Computed values

the (001) tetragonal VPd surface (P4/nmm, No. 129) (5.9 Å film) was studied in r2SCAN+D3(BJ)+SOC, where its specific surface energy equals 2.2 J/m^2.